Simulation summary

Task: estimate the HSE06 hybrid DFT result for polar orthorhombic Hf₀.₅Zr₀.₅O₂ (space group Pca2_1) with 6.25% of the cations replaced by Al and 6.25% by P (stress-free, one quasi-random Hf14Zr14Al2P2O64 cell, single domain, axis 1 the long one and 3 along the polarization as counted from fluorite) (remark: not checked against measurements; uncertain, as one strain is very soft).
Answer: piezoelectric constant d31 -10.6 pm/V, piezoelectric constant d32 -2.0 pm/V, piezoelectric constant d15 -10.8 pm/V and piezoelectric constant d24 6.6 pm/V